Computed values

Formula & Space group & Theory & Directionally averaged hole effective mass (harmonic mean) [m0] \\
\hline
Li6TePo2 & Immm & r2SCAN+D3(BJ)-ATM & 0.428 \\